We ran DFT-PBEsol on Ta3W2Mo (P4/mmm) and found that its stiffness matrix element C33 is 386.2 GPa, its stiffness matrix element C44 is 68.77 GPa, its Hill-averaged Poisson ratio is 0.359, its longitudinal sound velocity vl (polycrystalline) is 4.653 km s⁻¹, its transverse elastic wave velocity in the polycrystal is 2.184 km s⁻¹ and its Debye temperature derived from elastic moduli is 287.8 K. When Ni3CuAl6 (P3m1) is calculated with DFT-PBEsol, the stiffness matrix element C33 is 289.2 GPa, the stiffness matrix element C44 is 93.83 GPa and the Hill-averaged Poisson ratio is 0.225. When HgAsP (R3m) is calculated with DFT-PBEsol, the stiffness matrix element C33 is 16.02 GPa, the stiffness matrix element C44 is 4.62 GPa and the Hill-averaged Poisson ratio is 0.277. When La4AsTe3 (I4/mmm) is calculated with DFT-PBEsol, the stiffness matrix element C33 is 161.1 GPa, the stiffness matrix element C44 is 15.25 GPa and the Hill-averaged Poisson ratio is 0.293. When Y3Pd2Al7 (R-3m) is calculated with DFT-PBEsol, the stiffness matrix element C33 is 198.8 GPa, the stiffness matrix element C44 is 64.96 GPa and the Hill-averaged Poisson ratio is 0.234. We ran DFT-PBEsol on Ir8Co (I4/mmm) and found that its stiffness matrix element C33 is 616.4 GPa, its stiffness matrix element C44 is 269.6 GPa, its Hill-averaged Poisson ratio is 0.246, its longitudinal sound velocity vl (polycrystalline) is 5.619 km s⁻¹, its transverse elastic wave velocity in the polycrystal is 3.262 km s⁻¹ and its Debye temperature derived from elastic moduli is 450.8 K. We ran DFT-PBEsol on BaAl2Po4 (I422) and found that its stiffness matrix element C33 is 56.84 GPa, its stiffness matrix element C44 is 19.02 GPa, its Hill-averaged Poisson ratio is 0.253, its longitudinal sound velocity vl (polycrystalline) is 2.581 km s⁻¹, its transverse elastic wave velocity in the polycrystal is 1.483 km s⁻¹ and its Debye temperature derived from elastic moduli is 148.1 K. We ran DFT-PBEsol on Cs3Ag3As2 (R-3m) and found that its stiffness matrix element C33 is 41.17 GPa, its stiffness matrix element C44 is 9.06 GPa, its highest Γ-point phonon frequency of the simulation cell is 233.2 cm-1, its Hill-averaged Poisson ratio is 0.335, its longitudinal sound velocity vl (polycrystalline) is 2.396 km s⁻¹ and its transverse elastic wave velocity in the polycrystal is 1.194 km s⁻¹. We ran DFT-PBEsol on MgRh2Zn2 (P4/mbm) and found that its stiffness matrix element C33 is 232.2 GPa, its stiffness matrix element C44 is 85.24 GPa, its Hill-averaged Poisson ratio is 0.332, its longitudinal sound velocity vl (polycrystalline) is 5.172 km s⁻¹, its transverse elastic wave velocity in the polycrystal is 2.595 km s⁻¹ and its Debye temperature derived from elastic moduli is 356.2 K. When ordered Cd0.6Zn0.4S0.2Se0.8 (R3m) is calculated with DFT-PBEsol, the stiffness matrix element C33 is 101.8 GPa, the stiffness matrix element C44 is 16.57 GPa, the Hill-averaged Poisson ratio is 0.348, the longitudinal sound velocity vl (polycrystalline) is 3.938 km s⁻¹, the transverse elastic wave velocity in the polycrystal is 1.902 km s⁻¹ and the Debye temperature derived from elastic moduli is 217.4 K. We ran DFT-PBEsol on Sc2IrNi3 (R-3m) and found that its stiffness matrix element C33 is 307.2 GPa, its stiffness matrix element C44 is 71.84 GPa, its Hill-averaged Poisson ratio is 0.320, its longitudinal sound velocity vl (polycrystalline) is 5.531 km s⁻¹, its transverse elastic wave velocity in the polycrystal is 2.844 km s⁻¹ and its Debye temperature derived from elastic moduli is 393.9 K. When VRh4Pt4 (I4/mmm) is calculated with DFT-PBEsol, the stiffness matrix element C33 is 435.6 GPa, the stiffness matrix element C44 is 181.9 GPa, the Hill-averaged Poisson ratio is 0.284, the longitudinal sound velocity vl (polycrystalline) is 5.431 km s⁻¹, the transverse elastic wave velocity in the polycrystal is 2.985 km s⁻¹ and the Debye temperature derived from elastic moduli is 410.8 K. We ran DFT-PBEsol on Nb3Mo4 (R-3) and found that its stiffness matrix element C33 is 336.8 GPa, its stiffness matrix element C44 is 116.9 GPa and its Hill-averaged Poisson ratio is 0.324. When NbNi (P4/nmm) is calculated with hybrid DFT (HSE06), the stiffness matrix element C33 is 317.8 GPa, the stiffness matrix element C44 is 98.04 GPa and the Hill-averaged Poisson ratio is 0.335. When SrRh2Sn2 (P4/nmm) is calculated with DFT-PBEsol, the stiffness matrix element C33 is 136.6 GPa, the stiffness matrix element C44 is 31.36 GPa, the Hill-averaged Poisson ratio is 0.369, the longitudinal sound velocity vl (polycrystalline) is 4.175 km s⁻¹, the transverse elastic wave velocity in the polycrystal is 1.900 km s⁻¹ and the Debye temperature derived from elastic moduli is 228.6 K. When SrLa2Cu6 (P6/mmm) is calculated with DFT-PBEsol, the stiffness matrix element C33 is 71.48 GPa, the stiffness matrix element C44 is 23.07 GPa, the Hill-averaged Poisson ratio is 0.367, the longitudinal sound velocity vl (polycrystalline) is 3.704 km s⁻¹, the transverse elastic wave velocity in the polycrystal is 1.698 km s⁻¹ and the Debye temperature derived from elastic moduli is 209.2 K. When SrLa4Te5 (I4/mmm) is calculated with DFT-PBEsol, the stiffness matrix element C33 is 140.8 GPa, the stiffness matrix element C44 is 10.13 GPa and the Hill-averaged Poisson ratio is 0.304. We ran DFT-PBEsol on Nb2W5C7 (P-6m2) and found that its stiffness matrix element C33 is 903.1 GPa, its stiffness matrix element C44 is 231.2 GPa and its Hill-averaged Poisson ratio is 0.240. When ordered Ba0.5Sr0.5Rh3Zn2 (P6/mmm) is calculated with hybrid DFT (HSE06), the stiffness matrix element C33 is 219.5 GPa, the stiffness matrix element C44 is 55.53 GPa, the highest Γ-point phonon frequency of the simulation cell is 273.8 cm-1, the formation energy referenced to the P6/mmm phases of SrRh3Zn2 and BaRh3Zn2 is 3.762 meV atom⁻¹, the Hill-averaged Poisson ratio is 0.306 and the longitudinal sound velocity vl (polycrystalline) is 4.650 km s⁻¹. When TiBi2 (I4/mcm) is calculated with DFT-PBEsol, the stiffness matrix element C33 is 133.1 GPa, the stiffness matrix element C44 is 29.16 GPa, the Hill-averaged Poisson ratio is 0.293, the longitudinal sound velocity vl (polycrystalline) is 3.499 km s⁻¹, the transverse elastic wave velocity in the polycrystal is 1.892 km s⁻¹ and the Debye temperature derived from elastic moduli is 219.5 K. We ran DFT-PBEsol on ordered TaW0.5Mo0.5P2 (P-6m2) and found that its stiffness matrix element C33 is 473.7 GPa, its stiffness matrix element C44 is 206.4 GPa, its Hill-averaged Poisson ratio is 0.247, its longitudinal sound velocity vl (polycrystalline) is 6.230 km s⁻¹, its transverse elastic wave velocity in the polycrystal is 3.611 km s⁻¹ and its Debye temperature derived from elastic moduli is 485.9 K. We ran DFT-PBEsol on infinite-layer CaCuO2 and found that its stiffness matrix element C33 is 190.0 GPa, its stiffness matrix element C44 is 38.90 GPa, its Hill-averaged Poisson ratio is 0.276, its longitudinal sound velocity vl (polycrystalline) is 6.844 km s⁻¹, its transverse elastic wave velocity in the polycrystal is 3.810 km s⁻¹ and its Debye temperature derived from elastic moduli is 559.1 K. We ran DFT-PBEsol on CsRu2P2 (I4/mmm) and found that its stiffness matrix element C33 is 56.13 GPa, its stiffness matrix element C44 is 21.72 GPa, its Hill-averaged Poisson ratio is 0.245, its longitudinal sound velocity vl (polycrystalline) is 4.138 km s⁻¹, its transverse elastic wave velocity in the polycrystal is 2.404 km s⁻¹ and its Debye temperature derived from elastic moduli is 283.0 K. When BaAgSn (P4/nmm) is calculated with PBEsol+SOC, the stiffness matrix element C33 is 55.22 GPa, the stiffness matrix element C44 is 12.16 GPa, the Hill-averaged Poisson ratio is 0.297, the longitudinal sound velocity vl (polycrystalline) is 2.995 km s⁻¹, the transverse elastic wave velocity in the polycrystal is 1.610 km s⁻¹ and the Debye temperature derived from elastic moduli is 171.8 K.